## ScFeRh in Imma
PET-OMat-S (machine-learned potential) results
remark: without LO-TO splitting
highest Γ-point phonon frequency: 314 1/cm

## Ag₃Zn₃Sn₂ intermetallic in Pmm2
PET-OMAD-S (machine-learned potential) results
remark: without LO-TO splitting
highest Γ-point phonon frequency: 188 1/cm

## Au5HI4 in I4/mmm
PET-OMAD-S+D3(BJ) (machine-learned potential) results
remark: without LO-TO splitting
highest Γ-point phonon frequency: 352 1/cm

## ScVAlC in P-6m2
PET-OMat-S (machine-learned potential) results
remark: without LO-TO splitting
highest Γ-point phonon frequency: 581 1/cm